Computed values

monoclinic NdP5(010) surface in #11, P-terminated, with P, P and P beneath, from the bulk band edges; r2SCAN (remark: 4f levels left out); E_vac − E_CBM 4.98 eV
cubic ordered CdTe0.25Se0.75(100) surface in #215, terminated by a half layer of Cd, with TeSe beneath, from the bulk band edges; HSE06; E_vac − E_CBM 4.34 eV
monoclinic HfSe2S(10-1) surface in #11, S-terminated, with 2 Se beneath, from the bulk band edges; r2SCAN+rVV10; E_vac − E_CBM 4.87 eV
cubic ordered GaSb0.125As0.875(110) surface in #216, Ga4SbAs3-terminated, with Ga4As4 beneath, from the bulk band edges; HSE06; E_vac − E_CBM 4.24 eV
PdTe2O5 in C2/c, (11-2) surface, ending in O over O and O, from the bulk band edges; HSE06; E_vac − E_CBM 2.72 eV
Ge3(PO4)F3 in R3, (11-20) surface, ending in GeF over O, from the bulk band edges; HSE06; E_vac − E_CBM 2.36 eV
rhombohedral SrBi2Se4(0001) surface in #166, Se-terminated, with Bi beneath, from the bulk band edges; r2SCAN+rVV10; E_vac − E_CBM 4.96 eV
monoclinic In2GeS4(110) surface in #12, terminated by a half layer of Ge, with S beneath, from the bulk band edges; HSE06; E_vac − E_CBM 4.24 eV
forsterite (Mg2SiO4) in Pnma, (010) surface, ending in half a plane of Mg over O, from the bulk band edges; r2SCAN; E_vac − E_CBM 1.35 eV
monoclinic Sb3AsTe6(001) surface in #11, Te-terminated, with Sb, Te and Te beneath, from the bulk band edges; r2SCAN+rVV10; E_vac − E_CBM 4.35 eV
CaCoN in P42/mmc, (100) surface, ending in Ca2N over Co2N, from the bulk band edges; r2SCAN; E_vac − E_CBM 2.81 eV
rhombohedral LaGaO3(11-20) surface, terminated by 2 O, with O beneath, from the bulk band edges; r2SCAN; E_vac − E_CBM 2.24 eV
cubic RbY3F10(111) surface in #225, terminated by 3 F, with 3 F and RbY3 beneath, from the bulk band edges; HSE06; E_vac − E_CBM 0.59 eV
hexagonal Na2O2(11-20) surface in #189, Na-terminated, with 2 Na and 6 O beneath, from the bulk band edges; r2SCAN; E_vac − E_CBM -0.39 eV
tetragonal Zn2SiO4(301) surface in #121, terminated by O (out of ZnO), with a half layer of O, Zn (out of ZnO) and Si beneath, from the bulk band edges; HSE06; E_vac − E_CBM 4.73 eV
orthorhombic MgSe2O5(001) surface in #60, Se-terminated, with O beneath, from the bulk band edges; HSE06; E_vac − E_CBM 2.05 eV
brownmillerite Ca2FeGaO5(001) surface, terminated by 2 O, with O beneath, from the bulk band edges; HSE06; E_vac − E_CBM 3.03 eV
rhombohedral Sr4RuO6(10-11) surface in #167, Sr-terminated, with O beneath, from the bulk band edges; HSE06; E_vac − E_CBM 1.69 eV
CsH3P2O6 in P-1, (010) surface, ending in H (out of CsH) over half a plane of H2O2 and O, from the bulk band edges; HSE06; E_vac − E_CBM 1.10 eV
Sr3Ta2O8 in C2/c, (001) surface, ending in half a plane of Sr over O, from the bulk band edges; HSE06; E_vac − E_CBM 0.65 eV
orthorhombic ordered Mg0.4Cd0.2Zn0.4Se(100) surface in #44, Mg2CdZn2Se5-terminated, with Mg2CdZn2Se5 beneath, from the bulk band edges; r2SCAN+rVV10; E_vac − E_CBM 3.96 eV
cubic Ni2GeO4(311) surface in #227, terminated by a half layer of Ni, with 4 O beneath, from the bulk band edges; r2SCAN+U; E_vac − E_CBM 3.84 eV
orthorhombic CsCoCl3·2H2O(100) surface in #54, terminated by a half layer of CsCl, with H beneath, from the bulk band edges; HSE06; E_vac − E_CBM 2.25 eV
MgIn2SnAs4 in I-42m, (110) surface, ending in MgSnAs2 over In2As2, from the bulk band edges; r2SCAN+rVV10; E_vac − E_CBM 4.58 eV